Crystal & System & Theory & Remark & Result \\
\hline
bare Ru(0001) & reaction CoCp2 → C10H9Co* + H* (by C-H scission; CoCp2 = bis(cyclopentadienyl)cobalt) at a full inhibitor layer of acetic acid (bound by AcOH → C2H3O2* + ½ H2; 7.6 per nm²), 1.57 nm² cell, gas at 10 Pa & transition-state theory on rev-vdW-DF2//r2SCAN+rVV10 & not checked against measurements; from a constrained structure, not a true saddle; the final products' energy is unknown; the inhibitors move aside, over an unknown barrier; with estimated vibrations & common logarithm of the net per-site reaction rate in s⁻¹ at 150 °C, competition from other reactions ignored -63.2; common logarithm of the net per-site reaction rate in s⁻¹ at 250 °C, competition from other reactions ignored -51.2; common logarithm of the net per-site reaction rate in s⁻¹ at 350 °C, competition from other reactions ignored -43.1 \\
hydroxylated rutile SnO2(110) surface, terminal OH density 4.7 nm⁻² and bridging OH density 4.7 nm⁻² & reaction O-H* + MoO2Cl2 → O-MoOCl2(OH)*, in-plane cell area 1.29 nm², pressure of the gas 10 Pa & transition-state theory on HSE06-D3(BJ)//r2SCAN+rVV10 & r2SCAN+rVV10 missed its lab check on sticking probabilities; a lower path may exist; other bonds change too; sensitive to the slab's thickness; the product can fall back, so it assumes a further step that takes 1 s; the product is barely a minimum; with estimated vibrations & common logarithm of the net per-site reaction rate in s⁻¹ at 150 °C, competition from other reactions ignored -1.2; common logarithm of the net per-site reaction rate in s⁻¹ at 250 °C, competition from other reactions ignored -3.5; common logarithm of the net per-site reaction rate in s⁻¹ at 350 °C, competition from other reactions ignored -5.1; common logarithm of the net per-site reaction rate in s⁻¹ at 450 °C, competition from other reactions ignored -6.2 \\
non-crystalline HfO2 with an areal fluorine density of 6.7 atoms nm⁻² & reaction [C6H7N]* + HfCl4 → [C6H7N]·HfCl4 at a full inhibitor layer of aniline (bound by aniline → aniline*; 3.3 per nm²), in-plane cell area 1.19 nm², pressure of the gas 10 Pa & transition-state theory on ωB97M-V//r2SCAN+rVV10 & not checked against measurements; an unconfirmed saddle; one patch of a glass that a learned potential made; the slab has a lower form; with estimated vibrations & common logarithm of the net per-site reaction rate in s⁻¹ at 150 °C, competition from other reactions ignored -5.1; common logarithm of the net per-site reaction rate in s⁻¹ at 250 °C, competition from other reactions ignored -3.1; common logarithm of the net per-site reaction rate in s⁻¹ at 350 °C, competition from other reactions ignored -2.0 \\
amorphous Al2O3 with 7.2 OH/nm² & reaction O-H* + MoCl5 → O-MoCl4* + HCl at a full inhibitor layer of phenylphosphonic acid (bound by PhPO3H2 + OH* → PC6H6O3* + H2O; 3.6 per nm²), in-plane cell area 1.11 nm², pressure of the gas 10 Pa & transition-state theory on r2SCAN+rVV10 & not checked against measurements; a higher saddle may lie on the way; one patch of a glass that a learned potential made; other bonds change too; the slab has a lower form; with estimated vibrations & common logarithm of the net per-site reaction rate in s⁻¹ at 250 °C, competition from other reactions ignored -29.4; common logarithm of the net per-site reaction rate in s⁻¹ at 400 °C, competition from other reactions ignored -23.4; common logarithm of the net per-site reaction rate in s⁻¹ at 550 °C, competition from other reactions ignored -19.6 \\
a-Si3N4 with 4.3 NH2/nm² and 4.3 NH/nm² & reaction N-H* + Ru(EtCp)2 → N-Ru(EtCp)* + EtCpH (Ru(EtCp)2 = bis(ethylcyclopentadienyl)ruthenium) at a full inhibitor layer of phenol (bound by phenol → C6H5O* + H*; 1.7 per nm²), in-plane cell area 1.16 nm², pressure of the gas 10 Pa & transition-state theory on ωB97M-V//r2SCAN+rVV10 & not checked against measurements; its edge-sharing tetrahedra may be unusually reactive; one patch of a glass that a learned potential made; the slab has a lower form; with estimated vibrations & common logarithm of the net per-site reaction rate in s⁻¹ at 150 °C, competition from other reactions ignored -25.6; common logarithm of the net per-site reaction rate in s⁻¹ at 250 °C, competition from other reactions ignored -21.0; common logarithm of the net per-site reaction rate in s⁻¹ at 350 °C, competition from other reactions ignored -17.8 \\
H/Si(100)-(2×1) at one H per dimer atom & reaction MoO2Cl2 → MoO2Cl* + Cl* (opening one of the surface's Si-Si bonds), in-plane cell area 1.18 nm², pressure of the gas 10 Pa & transition-state theory on rev-vdW-DF2//r2SCAN+rVV10 & this method missed its lab check on sticking probabilities; a lower path may exist; a lower, reacted state exists; a spin crossing wasn't calculated; other bonds change too; the product can fall back, so it assumes a further step that takes 1 s; with estimated vibrations & common logarithm of the net per-site reaction rate in s⁻¹ at 150 °C, competition from other reactions ignored -14.9; common logarithm of the net per-site reaction rate in s⁻¹ at 250 °C, competition from other reactions ignored -14.7; common logarithm of the net per-site reaction rate in s⁻¹ at 350 °C, competition from other reactions ignored -14.5; common logarithm of the net per-site reaction rate in s⁻¹ at 450 °C, competition from other reactions ignored -14.4 \\
amorphous SiO2 with 4.1 OH/nm² & reaction O-H* + HfCp(NMe2)3 → O-Hf(C5H5)(NMe2)2* + HNMe2 (HfCp(NMe2)3 = (cyclopentadienyl)tris(dimethylamido)hafnium) at a full inhibitor layer of (dimethylamino)dimethyl(octyl)silane (bound by SiMe2(nOct)(NMe2) + H* → SiC10H23* + C2H7N; 2.8 per nm²), less one molecule per cell,, in-plane cell area 1.45 nm², pressure of the gas 10 Pa & transition-state theory on rev-vdW-DF2//r2SCAN+rVV10 & not checked against measurements; an unconfirmed saddle; one patch of a glass that a learned potential made; the reference layer relaxed to a lower form; the separated products may be too high; the slab has a lower form; with estimated vibrations & common logarithm of the net per-site reaction rate in s⁻¹ at 150 °C, competition from other reactions ignored -11.2; common logarithm of the net per-site reaction rate in s⁻¹ at 250 °C, competition from other reactions ignored -10.2; common logarithm of the net per-site reaction rate in s⁻¹ at 350 °C, competition from other reactions ignored -9.5 \\
amorphous Ta2O5 with 4.7 OH per nm² & reaction O-H* + Ru(cymene)(chd) → O-Ru(chd)(cymene·H)* (Ru(cymene)(chd) = (1,3-cyclohexadiene)(p-cymene)ruthenium), 1.27 nm² cell, gas at 10 Pa & transition-state theory on r2SCAN+rVV10 & this method missed its lab check on sticking probabilities; a lower path may exist; one patch of a glass that a learned potential made; the product can fall back, so it assumes a further step that takes 1 s; the slab has a lower form; with estimated vibrations & common logarithm of the net per-site reaction rate in s⁻¹ at 150 °C, competition from other reactions ignored -14.0; common logarithm of the net per-site reaction rate in s⁻¹ at 250 °C, competition from other reactions ignored -13.4; common logarithm of the net per-site reaction rate in s⁻¹ at 350 °C, competition from other reactions ignored -14.0; common logarithm of the net per-site reaction rate in s⁻¹ at 450 °C, competition from other reactions ignored -14.4 \\
bare Cu(111) & reaction C8H17S* + H2 → OctSH + H* at a full inhibitor layer of 1-octanethiol (bound by OctSH → C8H17S* + ½ H2; 6.1 per nm²), 1.48 nm² cell, gas at 10 Pa & transition-state theory on optB88-vdW//r2SCAN+rVV10 & r2SCAN+rVV10 missed its lab check on layers' densities and losses; a higher saddle may lie on the way & common logarithm of the net per-site reaction rate in s⁻¹ at 150 °C, competition from other reactions ignored -20.7; common logarithm of the net per-site reaction rate in s⁻¹ at 250 °C, competition from other reactions ignored -14.8; common logarithm of the net per-site reaction rate in s⁻¹ at 350 °C, competition from other reactions ignored -10.9; common logarithm of the net per-site reaction rate in s⁻¹ at 450 °C, competition from other reactions ignored -8.0 \\
amorphous WO3 with 4.1 OH/nm² (model of the native oxide on W) & reaction MoO2(acac)2 → MoO2(acac)* + acac* (MoO2(acac)2 = bis(acetylacetonato)dioxomolybdenum), in-plane cell area 1.46 nm², pressure of the gas 10 Pa & transition-state theory on optB88-vdW//r2SCAN+rVV10 & r2SCAN+rVV10 missed its lab check on sticking probabilities; a higher saddle may lie on the way; an approximate top, which may be no true saddle; one patch of a glass that a learned potential made; the product can fall back, so it assumes a further step that takes 1 s; with estimated vibrations & common logarithm of the net per-site reaction rate in s⁻¹ at 150 °C, competition from other reactions ignored 1.5; common logarithm of the net per-site reaction rate in s⁻¹ at 250 °C, competition from other reactions ignored 2.4; common logarithm of the net per-site reaction rate in s⁻¹ at 350 °C, competition from other reactions ignored -0.5; common logarithm of the net per-site reaction rate in s⁻¹ at 450 °C, competition from other reactions ignored -2.9 \\
bare Mo(110) & reaction [C8H17O3P]H* + MoCl5 → [C8H17O3P]MoCl4* + HCl at a full inhibitor layer of octylphosphonic acid (bound by OctPO3H2 → PC8H18O3* + ½ H2; 5.9 per nm²), 1.54 nm² cell, gas at 10 Pa & transition-state theory on rev-vdW-DF2//r2SCAN+rVV10 & not checked against measurements; from a constrained structure, not a true saddle; the adsorbed precursor is ionized, so this holds only at about one per cell; the final products' energy is unknown; with estimated vibrations & common logarithm of the net per-site reaction rate in s⁻¹ at 250 °C, competition from other reactions ignored -70.1; common logarithm of the net per-site reaction rate in s⁻¹ at 400 °C, competition from other reactions ignored -54.7; common logarithm of the net per-site reaction rate in s⁻¹ at 550 °C, competition from other reactions ignored -44.9 \\
W(110) with a (2×1) overlayer of 0.5 ML O in threefold hollow sites & reaction MoCl5 → MoCl4* + Cl* at a full inhibitor layer of butanethiol (bound by BuSH → C4H9S* + ½ H2; 5.3 per nm²), in-plane cell area 1.70 nm², pressure of the gas 10 Pa & transition-state theory on optB88-vdW//r2SCAN+rVV10 & not checked against measurements; a higher saddle may lie on the way; a product has no bond to the surface, and might desorb; an inhibitor lifts off the surface, over an unknown barrier; an unconfirmed saddle; each molecule is taken to wait as the bound ion; includes a rearrangement of the surface; the adsorbed precursor is ionized, so this holds only at about one per cell; the inhibitors move aside, over an unknown barrier; the product can fall back, so it assumes a further step that takes 1 s; with estimated vibrations & common logarithm of the net per-site reaction rate in s⁻¹ at 250 °C, competition from other reactions ignored -10.9; common logarithm of the net per-site reaction rate in s⁻¹ at 400 °C, competition from other reactions ignored -10.4; common logarithm of the net per-site reaction rate in s⁻¹ at 550 °C, competition from other reactions ignored -11.0 \\
hydroxylated monoclinic ZrO2(-111), with 4.5 bridging OH per nm², carrying the product of O-H* + Ru(PhEt)(Et-chd) → O-Ru(PhEt)(Et-chd·H)* & reaction Ru(PhEt)(Et-chd·H)* + H2 → Ru(Et-chd·H)(H2)* + PhEt (with further changes of bonds, with the co-reactant's H-H bond parted), in-plane cell area 1.33 nm², pressure of the gas 10 Pa & transition-state theory on rev-vdW-DF2//r2SCAN+rVV10 & not checked against measurements; a lower path may exist; an unconfirmed saddle; other bonds change too; the saddle may be that of another motion; with estimated vibrations & common logarithm of the net per-site reaction rate in s⁻¹ at 150 °C, competition from other reactions ignored -13.4; common logarithm of the net per-site reaction rate in s⁻¹ at 250 °C, competition from other reactions ignored -10.4; common logarithm of the net per-site reaction rate in s⁻¹ at 350 °C, competition from other reactions ignored -8.3; common logarithm of the net per-site reaction rate in s⁻¹ at 450 °C, competition from other reactions ignored -6.8 \\
OH-terminated disordered RuO2 layer on Ru(0001) at 3.8 OH/nm², modelling native ruthenium oxide & reaction O-H* + MoO2Br2 → O-MoO2Br* + HBr, in-plane cell area 1.57 nm², pressure of the gas 10 Pa & transition-state theory on rev-vdW-DF2//r2SCAN+rVV10 & this method missed its lab check on sticking probabilities; includes a change of the surface's moments; its electronic state is in doubt; one patch of a glass that a learned potential made; the adsorbed molecule has a nearly broken bond; the product isn't quite the equation's & common logarithm of the net per-site reaction rate in s⁻¹ at 150 °C, competition from other reactions ignored 1.9; common logarithm of the net per-site reaction rate in s⁻¹ at 250 °C, competition from other reactions ignored 4.0; common logarithm of the net per-site reaction rate in s⁻¹ at 350 °C, competition from other reactions ignored 4.0; common logarithm of the net per-site reaction rate in s⁻¹ at 450 °C, competition from other reactions ignored 3.8 \\
clean TiN (100) facet & reaction [C4H4N]* + Mo(CO)6 → [C4H4N]Mo(CO)5* + CO at a full inhibitor layer of pyrrole (bound by pyrrole → C4H4N* + ½ H2; 3.9 per nm²), in-plane cell area 1.78 nm², pressure of the gas 10 Pa & transition-state theory on optB88-vdW//r2SCAN+rVV10 & not checked against measurements; an unconfirmed saddle; other bonds change too; with estimated vibrations & common logarithm of the net per-site reaction rate in s⁻¹ at 150 °C, competition from other reactions ignored -8.1; common logarithm of the net per-site reaction rate in s⁻¹ at 250 °C, competition from other reactions ignored -6.9; common logarithm of the net per-site reaction rate in s⁻¹ at 350 °C, competition from other reactions ignored -6.1 \\
amorphous MoO3 with 4.1 OH per nm² (a model of molybdenum's native oxide), carrying the product of O-H* + Ru(EtCp)(dmpd) → O-Ru(EtCp)* + Hdmpd & reaction Ru(EtCp)* + H2 → RuH* + EtCpH, 1.46 nm² cell, gas at 10 Pa & transition-state theory on r2SCAN+rVV10 & not checked against measurements; from a constrained structure, not a true saddle; one patch of a glass that a learned potential made; the precursor's own reaction is doubtful; with estimated vibrations & common logarithm of the net per-site reaction rate in s⁻¹ at 150 °C, competition from other reactions ignored -21.4; common logarithm of the net per-site reaction rate in s⁻¹ at 250 °C, competition from other reactions ignored -15.9; common logarithm of the net per-site reaction rate in s⁻¹ at 350 °C, competition from other reactions ignored -12.1; common logarithm of the net per-site reaction rate in s⁻¹ at 450 °C, competition from other reactions ignored -9.4 \\
Cu2O(100) with 5.6 bridging OH per nm² (a model of copper's native oxide), carrying the product of Ru(C6H6)(chd) → C12H13Ru* + H* (by C-H scission, and then H2O leaves to the gas, taking the surface's OH with it) & reaction Ru(chd)(C6H5)* + H2 → RuH(C6H5)(chd·H)*, in-plane cell area 1.43 nm², pressure of the gas 10 Pa & transition-state theory on HSE06-D3(BJ)//r2SCAN+rVV10 & not checked against measurements; a barrierless path may exist; a lower path may exist; the precursor's own reaction is doubtful; the product can fall back, so it assumes a further step that takes 1 s; with estimated vibrations & common logarithm of the net per-site reaction rate in s⁻¹ at 150 °C, competition from other reactions ignored -16.7; common logarithm of the net per-site reaction rate in s⁻¹ at 250 °C, competition from other reactions ignored -12.7; common logarithm of the net per-site reaction rate in s⁻¹ at 350 °C, competition from other reactions ignored -10.1; common logarithm of the net per-site reaction rate in s⁻¹ at 450 °C, competition from other reactions ignored -8.4 \\
bare Pt(111) surface & reaction [C4H7O]* + Hf(NMe2)4 → NMe2* + [C4H7O]Hf(NMe2)3* (Hf(NMe2)4 = tetrakis(dimethylamido)hafnium) at a full inhibitor layer of butanal (bound by butanal → C4H7O* + ½ H2; 5.4 per nm²), less one molecule per cell,, in-plane cell area 1.67 nm², pressure of the gas 10 Pa & transition-state theory on optB88-vdW//r2SCAN+rVV10 & not checked against measurements; from a constrained structure, not a true saddle; the product can fall back, so it assumes a further step that takes 1 s; the reference layer relaxed to a lower form; with estimated vibrations & common logarithm of the net per-site reaction rate in s⁻¹ at 150 °C, competition from other reactions ignored -24.1; common logarithm of the net per-site reaction rate in s⁻¹ at 250 °C, competition from other reactions ignored -23.0; common logarithm of the net per-site reaction rate in s⁻¹ at 350 °C, competition from other reactions ignored -22.3 \\
H/Ge(100)-(2×1) at one H per dimer atom & reaction Ge-H* + MoF6 → Ge-MoF5* + HF, in-plane cell area 1.28 nm², pressure of the gas 10 Pa & transition-state theory on r2SCAN+rVV10 & this method missed its lab check on sticking probabilities; an electron probably moves on adsorption; the path was followed in a higher electronic state; with estimated vibrations & common logarithm of the net per-site reaction rate in s⁻¹ at 150 °C, competition from other reactions ignored -9.9; common logarithm of the net per-site reaction rate in s⁻¹ at 250 °C, competition from other reactions ignored -8.0; common logarithm of the net per-site reaction rate in s⁻¹ at 350 °C, competition from other reactions ignored -6.6; common logarithm of the net per-site reaction rate in s⁻¹ at 450 °C, competition from other reactions ignored -5.6 \\
hydroxylated wurtzite ZnO(0001) (5.6 bridging OH/nm²) & reaction Ru(tmm)(CO)3 → RuC7H6O3* (in which the surface's O-H bond parts; Ru(tmm)(CO)3 = tricarbonyl(trimethylenemethane)ruthenium) at a full inhibitor layer of (dimethylamino)trimethylsilane (bound by SiMe3(NMe2) + H* → SiC3H9* + C2H7N; 2.8 per nm²), in-plane cell area 1.44 nm², pressure of the gas 10 Pa & transition-state theory on r2SCAN+rVV10 & not checked against measurements; the polar slab has an unscreened field; the product can fall back, so it assumes a further step that takes 1 s; with estimated vibrations & common logarithm of the net per-site reaction rate in s⁻¹ at 150 °C, competition from other reactions ignored -27.8; common logarithm of the net per-site reaction rate in s⁻¹ at 250 °C, competition from other reactions ignored -25.4; common logarithm of the net per-site reaction rate in s⁻¹ at 350 °C, competition from other reactions ignored -23.8 \\